Simulation summary

compound, symmetry, system, theory, remark, result
decomposition of the BN adsorbate to B and N adatoms on mixed Co/Si-terminated CoSi(100), -, -, rev-vdW-DF2, this method missed its lab check; the saddle has no imaginary mode on a rigid slab, activation energy from the adsorbed reactant 1.76 eV
In₃Mg, Pm3̄m, relaxed using the r2SCAN functional, r2SCAN + SOC, -, vF (Fermi-surface average) 15.0 ×10⁵ m/s